formula & symmetry & case & functional & lattice constant a [Å] & lattice constant c [Å] & mass density [g/cm^3] & mean nearest-neighbour distance [Å] & shortest Cu–neighbor distance in the first coordination shell [Å] & d$_{max}$ from Cu to its first coordination shell [Å] \\
\hline
Ni3AgCuIn & P-6m2 & at 5 GPa & DFT (PBEsol) & 4.208 & 5.035 & 9.944 & 2.458 & 2.429 & 2.735 \\